Simulation summary

Pt<sub>3</sub>TeS<sub>2</sub>Se<sub>3</sub> (space group P3m1, trigonal) was studied in rVV10, where its E<sub>form</sub> equals -0.35 eV atom⁻¹.
MgLuNi<sub>2</sub>P<sub>2</sub> (space group P-3m1, trigonal) was studied in SevenNet-l3i5 (machine-learned potential), where its E<sub>form</sub> equals -0.92 eV atom⁻¹.
Within PBEsol+D3(BJ), Ba<sub>4</sub>Ga<sub>4</sub>AlSi<sub>3</sub> (space group I-42m, tetragonal) (remark: doubtful: it includes the strain energy of another functional's geometry) is found to have an E<sub>form</sub> of -0.35 eV atom⁻¹.
Within r2SCAN+SOC, ordered InAs<sub>0.2</sub>Sb<sub>0.8</sub> (space group Cm, monoclinic) is found to have an E<sub>form</sub> of -0.27 eV atom⁻¹.
Within HSE, YZnCuSi<sub>2</sub> (space group I-4m2, tetragonal) is found to have an E<sub>form</sub> of -0.50 eV atom⁻¹.
Within MACE-MPA-0 (machine-learned potential), TaRhRu<sub>2</sub> (space group I-4m2, tetragonal) is found to have an E<sub>form</sub> of -0.27 eV atom⁻¹.
Ag2ScF5 (space group Immm) was studied in optPBE-vdW, where its E<sub>form</sub> equals -2.63 eV atom⁻¹.
Within optB86b-vdW, ordered Mo<sub>0.5</sub>W<sub>0.5</sub>SeTe (space group P3m1, trigonal) (remark: doubtful: it includes the strain energy of another functional's geometry) is found to have an E<sub>form</sub> of -0.36 eV atom⁻¹.